{"formula": "PtSi4C4Sn", "sg": "P3m1", "xc": "TM", "electronic DOS in a window of about ±0.2 eV centered on the Fermi energy [states/eV per atom]": 0.167}